DFT results

amorphous SiO2 surface bearing 4.1 OH groups per nm², bis(cyclopentadienyl)dimethylhafnium adsorbed on a full inhibitor layer of bis(dimethylamino)dimethylsilane (bound by SiMe2(NMe2)2 + H* → SiC4H12N* + C2H7N; 2.1 per nm²), less one molecule per cell,, in-plane cell area 1.45 nm²
functional: r²SCAN+rVV10
remark: one patch of a glass that a learned potential made; the reference layer relaxed to a lower form; the slab has a lower form
shortest distance from the molecule's H to the surface's O: 2.26 Å
height of the precursor's Hf above the undisturbed layer's top heavy atom: 0.4 Å
net Bader charge of the adsorbed molecule: 0.00 e

one Bi atom on free-standing monolayer 1H-MoS2 with two neighbouring S vacancies in the upper face
functional: r²SCAN+rVV10
remark: this method missed its lab check
binding energy (at its deepest site, against the free atom, positive if bound): 2.95 eV
energy relative to the free atom (at the transition state for passing through): 3.84 eV
energy relative to bulk Bi (at its deepest site): -0.40 eV
energy relative to bulk Bi (at the transition state for passing through): 6.39 eV
energy relative to an adatom on the pristine sheet (at its deepest site): -2.62 eV
energy relative to an adatom on the pristine sheet (at the transition state for passing through): 4.17 eV